compound	system	method	remark	free energy of adsorption with harmonic vibrational contributions at 200 °C and 10 Pa [eV]	free energy of adsorption with harmonic vibrational contributions at 300 °C and 10 Pa [eV]	free energy of adsorption with harmonic vibrational contributions at 400 °C and 10 Pa [eV]
HiPr-amd adsorbed on Si-terminated CoSi2(111)	HiPr-amd: N,N'-diisopropylacetamidine	optB88-vdW//rev-vdW-DF2	the same calculation in rev-vdW-DF2 missed its lab check on binding energies	-0.14	0.17	0.47
cyclopentadiene adsorbed on Mo(111)	-	RPBE//rev-vdW-DF2	the same calculation in rev-vdW-DF2 missed its lab check on binding energies	0.31	0.59	0.86
cyclo[C(CH2CH3)CH2CH2CH2CH] adsorbed on Al/Co-terminated CoAl(110)	-	rev-vdW-DF2	this method missed its lab check on binding energies	0.24	0.53	0.81
WF₄/W(110) adsorption system	-	optB88-vdW//rev-vdW-DF2	the same calculation in rev-vdW-DF2 missed its lab check on binding energies	-2.95	-2.68	-2.41
surface-bound CH₃OH on silicon-terminated C54-TiSi₂(111)	-	optB88-vdW//rev-vdW-DF2	the same calculation in rev-vdW-DF2 missed its lab check on binding energies	0.70	0.94	1.18
HI adsorbate on PtSi(011) with Si termination, indexed with axes b < a < c	-	rev-vdW-DF2	this method missed its lab check on binding energies; some starts fell apart, so it may be short-lived	0.74	0.94	1.15
AlH3(N(CH3)3) adsorbed on Al-terminated RuAl(100)	-	RPBE//rev-vdW-DF2	the same calculation in rev-vdW-DF2 missed its lab check on binding energies	0.14	0.43	0.71
Al(N(CH3)2)I2 adsorbed on Al-terminated θ-CuAl2(001)	-	RPBE//rev-vdW-DF2	the same calculation in rev-vdW-DF2 missed its lab check on binding energies	0.34	0.64	0.94
CH3CCH adsorbed on Si-terminated TaSi2(10-12)	-	optB88-vdW//rev-vdW-DF2	the same calculation in rev-vdW-DF2 missed its lab check on binding energies	-1.10	-0.83	-0.56
NiCp2 adsorbed on Ni-terminated δ-Ni2Si(100) (axes b < a < c)	-	r²SCAN+rVV10//rev-vdW-DF2	the same calculation in rev-vdW-DF2 missed its lab check on binding energies	-0.22	0.06	0.34
surface-bound NO on (101̄1)-oriented hexagonal MoSi₂ with silicon termination	-	optB88-vdW//rev-vdW-DF2	the same calculation in rev-vdW-DF2 missed its lab check on binding energies; some starts fell apart, so it may be short-lived	-1.26	-0.99	-0.73
C₆H₆/Ru(101̄1) adsorption system	-	optB88-vdW//rev-vdW-DF2	the same calculation in rev-vdW-DF2 missed its lab check on binding energies	-1.17	-0.90	-0.64
C₂H₄/ScSi(010) (Sc/Si-terminated, axis convention c < a < b)	-	rev-vdW-DF2	this method missed its lab check on binding energies	0.21	0.45	0.68
Al(Me-amd)Cl₂* on mixed Al/Rh-terminated RhAl(110)	Me-amd: N,N'-dimethylacetamidinate	rev-vdW-DF2	this method missed its lab check on binding energies	-0.17	0.16	0.49
HMe-amd adsorbed on Rh(111)	HMe-amd: N,N'-dimethylacetamidine	optB88-vdW//rev-vdW-DF2	the same calculation in rev-vdW-DF2 missed its lab check on binding energies	-0.47	-0.14	0.18
CoCp2 adsorbed on Co(0001)	-	optB88-vdW//rev-vdW-DF2	the same calculation in rev-vdW-DF2 missed its lab check on binding energies	-0.05	0.22	0.49
SiI₃CH₂CHCH₂ surface species on a NiSi₂(111) slab with silicon termination	-	optB88-vdW//rev-vdW-DF2	the same calculation in rev-vdW-DF2 missed its lab check on binding energies	0.18	0.50	0.83
CH₂CCH₂ adsorbate on IrSi(011) with Si termination, indexed with axes b < a < c	-	optB88-vdW//rev-vdW-DF2	the same calculation in rev-vdW-DF2 missed its lab check on binding energies	-0.27	0.01	0.29
Ni/Si-terminated NiSi(111) with adsorbed SiI₃CH₂CHCH₂	-	rev-vdW-DF2	this method missed its lab check on binding energies	-0.31	0.02	0.35
NiI₂/Ni(111) adsorption system	-	RPBE//rev-vdW-DF2	the same calculation in rev-vdW-DF2 missed its lab check on binding energies	-1.15	-0.88	-0.61
AlFI₂ surface species on an Al₃Ti(110) slab with aluminum termination	-	RPBE//rev-vdW-DF2	the same calculation in rev-vdW-DF2 missed its lab check on binding energies	-0.11	0.16	0.44
SiO adsorbed on Si-terminated Mo3Si(110)	-	rev-vdW-DF2	this method missed its lab check on binding energies	-1.48	-1.24	-1.00
Al(CH₃)₂Cl on Al-terminated gamma-TiAl(110)	-	optB88-vdW//rev-vdW-DF2	the same calculation in rev-vdW-DF2 missed its lab check on binding energies	0.09	0.37	0.65
WOCl surface species on an WSi₂(112) slab (tetragonal, Si-terminated)	-	rev-vdW-DF2	this method missed its lab check on binding energies	-4.62	-4.32	-4.03